Simulation summary

compound	space group	method	lattice thermal conductivity along the a axis at 300 K from the Boltzmann transport equation with r2SCAN [W/(m·K)]	BTE-calculated b-direction phonon thermal conductivity κph at 300 K in r2SCAN [W/(m·K)]	κph ∥ c (300 K, BTE, r2SCAN) [W/(m·K)]	r2SCAN BTE mean free path Λ50 at 50% thermal conductivity accumulation at 300 K [nm]	isotopically pure average lattice thermal conductivity at 300 K (r2SCAN, BTE) [W/(m·K)]	τ_4ph⁻¹/τ_tot⁻¹ for heat-carrying modes (r2SCAN-BTE, T = 300 K) [%]
PbSb2O6-type CaSb2O6	P-31m	DFT-r2SCAN	16.06	16.06	6.28	42.4	12.95	3.8